[r2SCAN] polar orthorhombic zirconium oxide, 3d core orbital of zirconium, reference: zirconium, in space group 194: binding energy from the valence band top = 179.69 eV, binding energy shift = 0.89 eV, initial state part of the shift = -1.19 eV, screening part of the shift = 2.08 eV
[r2SCAN] BiGaTeCl₄ (space group I4̄, no. 82), 2p core orbital of gallium, reference: gallium, in space group 64: binding energy from the valence band top = 1116.98 eV, binding energy shift = 0.58 eV, initial state part of the shift = -1.17 eV, screening part of the shift = 1.75 eV
[HSE06] zinc blende beryllium selenide (space group F4̄3m, no. 216), 3d5/2 core orbital of selenium: binding energy from the valence band top = 52.83 eV
[r2SCAN] CsCeZnS₃ (space group Cmcm, no. 63), 2p core orbital of sulfur, reference: 2H-TaS2, in space group 194: binding energy from the valence band top = 162.38 eV, binding energy shift = 1.57 eV, initial state part of the shift = 0.79 eV, screening part of the shift = 0.78 eV
[HSE06] ordered In₀.₂₅Al₀.₇₅As (space group P4̄3m, no. 215), 3d5/2 core orbital of indium: binding energy from the valence band top = 440.99 eV
[r2SCAN] ordered Ba₀.₇₅Sr₀.₂₅TiO₃ (space group I4mm, no. 107), 3d core orbital of strontium, reference: strontium, in space group 225: binding energy from the valence band top = 131.62 eV, binding energy shift = -2.58 eV, initial state part of the shift = -4.15 eV, screening part of the shift = 1.57 eV
[HSE06] orthorhombic antiperovskite Ba₃GeO, 1s core orbital of oxygen: binding energy from the valence band top = 528.42 eV
[r2SCAN] SiB3 (space group Imma), B 1s core level, reference: ZrB2, in space group 191: binding energy from the valence band top = 186.60 eV, binding energy shift = -1.30 eV, initial state part of the shift = -1.74 eV, screening part of the shift = 0.44 eV